Calculated properties

Formula & Symmetry & System & Theory & Result \\
\hline
Sc2Ag3 & I4/mmm, no. 139 & Cu(Ag) center (next to 9 Ag and 5 Sc), 1 in every 15 substituted & r²SCAN+SOC & density of states N(E) averaged over approximately E_F ± 0.4 eV 0.622 states/eV per atom \\
Ba2LaO3 & C2/m & - & r2SCAN & density of states N(E) averaged over approximately E_F ± 0.4 eV 0.268 states/eV per atom \\
InBi & P63mc & - & SOGGA & density of states N(E) averaged over approximately E_F ± 0.2 eV 0.058 states/eV per atom \\
SrAgAl3Ga3 & P4mm, no. 99 & - & r2SCAN & mass density 4.960 g/cm3; average nearest-neighbor distance 2.692 angstrom; unit cell dimension a 4.500 angstrom; lattice parameter c 8.030 angstrom; average distance from Al to its 5 nearest neighbors 2.639 angstrom; average distance from Ga to its 5 nearest neighbors 2.653 angstrom \\